First-principles data

MACE-MPA-0 (machine-learned potential) gives rhombohedral CaBi2SnO6 (space group No. 146) a lowest optical phonon at the zone centre (negative if imaginary) of 67.23 cm⁻¹.
PET-OMat-S+D3(BJ) (machine-learned potential) gives tetragonal AgMn2GaSe4 (space group No. 121) (using the AgCd2GaSe4 cell parameters) a lowest optical phonon at the zone centre (negative if imaginary) of 47.17 cm⁻¹.
r2SCAN meta-GGA gives trigonal Zr2PtAl3 (space group No. 156) (using the Ti2PtAl3 cell parameters) a lowest optical phonon at the zone centre (negative if imaginary) of 16.86 cm⁻¹.
DFT (PBEsol) gives hexagonal BaMgSe2 (space group No. 194) a lowest optical phonon at the zone centre (negative if imaginary) of 48.52 cm⁻¹, a mean electronic relative permittivity of 6.539 and a long-wavelength refractive index (mean over directions) of 2.557.
DFT (PBEsol) predicts that InGaAsSb (space group Pmn21) has a lowest optical phonon at the zone centre (negative if imaginary) of 32.84 cm⁻¹, a mean lattice thermal conductivity at 300 K of 8.081 W/(m K) and a mean lattice thermal conductivity at 300 K with a single isotope of each element of 8.124 W/(m K).
r2SCAN meta-GGA predicts that trigonal ZnIr2Sn2 (space group No. 164) has a lowest optical phonon at the zone centre (negative if imaginary) of 71.93 cm⁻¹.
In the lab, Ba3GeO5 (tetragonal) shows a refractive index of 1.91 (at 589 nm, greatest principal value). r2SCAN meta-GGA predicts that cubic Ba3GeO5 (space group No. 215) has a lowest optical phonon at the zone centre (negative if imaginary) of 46.74 cm⁻¹, a mean electronic relative permittivity of 3.428, a long-wavelength refractive index (mean over directions) of 1.851 and a birefringence (extraordinary less ordinary index) of 0.000.
r2SCAN meta-GGA predicts that BaCa3S4 (space group Cmmm) (+3% shear strain between [001] and [100]) has a lowest optical phonon at the zone centre (negative if imaginary) of 87.64 cm⁻¹, a mean electronic relative permittivity of 4.589 and a long-wavelength refractive index (mean over directions) of 2.142.